crystal, space group, case, method, remark, static k value, experiment
tetragonal ordered LiCl0.5Br0.5, P-4m2, at p = 1 GPa, r²SCAN+D3(BJ), -, 4, -
rhombohedral ordered Ba0.5Sr0.5Te, R-3m, -, SG4, -, 12, -
Bi3SbIn4O12, Pm, -, PBEsol, -, 72, -
triclinic ZnTiO3, P-1, -, PBEsol, -, 17, "ZnTiO3 (ilmenite, R-3): static permittivity = 19 (ceramic, microwave, 10 GHz)"
hexagonal SrPdO3, P63mc, -, PBEsol, -, 16, -
NaAg2InCl6, R3, -4.5% biaxial strain in the (0001) plane, PBEsol, -, 8, -
orthorhombic CsNO3, Pmmn, -1% (100) biaxial strain, r²SCAN, -, 6, "unstrained CsNO3 (phase not stated): static permittivity = 9.4 (single crystal, along a, 298 K, at 500 kHz)"
monoclinic YAgSe2, P2/m, lattice fixed to that of YAgS2, r²SCAN, -, 14, -
monoclinic ordered In0.5Al0.25Ga0.25P0.75As0.25, Cm, "+1% (010) biaxial strain, out-of-plane dimension fixed", PBEsol, doubtful, 14, -
pyrite-type SiO2, Pa-3, at p = 3 GPa, AM05, -, 14, "SiO2 (amorphous, vitreous silica) at ambient pressure: static permittivity = 3.8 (293 K)"
rhombohedral KNa2InCl6, R-3, -, PBEsol, -, 6, -
tetragonal Rb2TeO2F4, I4/m, uniaxial [001] strain of -1.6%, PBEsol, -, 6, -
Ga4CN2O, I-42m, on the lattice of Al4CN2O, r²SCAN, -, 10, -
rhombohedral ZnTe, R3m, -, r²SCAN, -, 10, ZnTe (phase not stated): static permittivity = 10.1 (low frequency)
trigonal HfTi2SiC4, P3m1, "+1.6% (0001) biaxial strain, out-of-plane dimension fixed", PBEsol, doubtful, 27, -
monoclinic AgCNS, -, "[010], [100] shear strain component = +3%", r²SCAN, doubtful: it relaxed to a cell whose proportions differ from the given one's by over 8%, 11, -